Calculated properties

HISS gives substitutional calcium on the nickel site (Ca_Ni) in L12 Ni3Sn in No. 221 (8.33% Ca) an electronic density of states near the Fermi level (within about 0.4 eV) of 0.348 states/eV per atom.
PET-OMat-S (machine-learned potential) gives the (10-11) surface of Pt2NiIn4 in R-3m (10.9 Å film) a surface energy per unit area of 0.65 J m⁻².
r2SCAN+D3(BJ) predicts that an isolated sheet of Hf2PSe2 in No. 166 (3 layers) has an electronic density of states near the Fermi level (within about 0.2 eV) of 0.295 states/eV per atom.
HSE06 predicts that the (100) surface of Mg4LaIr2 in P42/mnm (8.4 Å film) has a work function φ of 3.62 eV.
PBEsol gives the (110) face of GeMn2Ta in No. 225 (10.4 Å film) a net magnetic moment μ of 0.46 μ_B/atom.
HSE06+D3(BJ) predicts that substitutional silicon on the gallium site (Si_Ga) (site 4 of 5) in Al3Ga5Se5Te3 in No. 156 (1 in 15) has a calculated energy separation between the highest filled and lowest empty states of 0.000 eV.
TASK gives Li2MgZrSe2S2 in P2/m a hole effective mass (harmonic mean over directions) of 0.574 mₑ.
PBEsol predicts that Ta substituting for Hf in beta-HfMo2O8 in C2/c (1 in 4) (remark: doubtful: the moment doesn't fit the electron count, so bands are partly filled on this k-mesh) has a net μ_spin per cell of 0.618 μ_B and a max. atomic spin moment m_s of 0.060 μ_B.
r2SCAN+SOC gives substitutional boron on the carbon site (B_C) (site 5 of 6) in C6MoSi2Ta3 in No. 156 (1 in 24) an electronic density of states near the Fermi level (within about 0.4 eV) of 0.362 states/eV per atom.
TM predicts that CdLaMg in No. 63 has a formation energy from the elements of -0.20 eV per atom.
PET-OMat-S (machine-learned potential) predicts that substitutional cerium on the yttrium site (Ce_Y) in 2H-CuO2Y in No. 194 (1 in 8) has a substitution energy of 0.41 eV.
HSE06 gives substitutional cadmium on the tin site (Cd_Sn) in PtSn2Ti6 in No. 189 (1 in 6) (remark: doubtful) a substitution energy of 1.52 eV.